Simulation summary

According to r2SCAN+rVV10, tetragonal ScSnTe (scandium tin telluride) (P4/nmm, No. 129) has a reflectance (450 nm) of 52 %, a reflectance (550 nm) of 46 %, a reflectance (633 nm) of 43 % and a reflectance (650 nm) of 43 %.